compound	space group	theory	result
FrLaMnTe3	Cmcm	r2SCAN+rVV10	nearest neighbours (Mn–Te) 2.71 Å; nearest neighbours (La–Te) 3.20 Å; nearest neighbours (Fr–Te) 3.90 Å
triclinic MnC6H2O4N2·2H2O	P-1	r2SCAN+rVV10 shifted to the HSE06 gap	refractive index at 589 nm (at 47° from a) 1.58; refractive index at 589 nm (at 25° from c) 1.87; refractive index at 589 nm (at 41° from b) 1.93
tetragonal lanthanum nickel iridium phosphide La2Ni3IrP4	P-4m2	r²SCAN	formation energy -1.05 eV/atom
tetragonal Ti-Nb-Mo-Pd compound TiNbMoPd	P4mm	r²SCAN	field gradient Vzz (Ti) 0.90 ×10²¹ V/m²; field gradient's asymmetry (Ti) 0.00; quadrupole coupling size (Ti) 5.36 MHz; highest NQR line (Ti) 1.15 MHz; field gradient Vzz (Nb) 3.94 ×10²¹ V/m²; field gradient's asymmetry (Nb) 0.00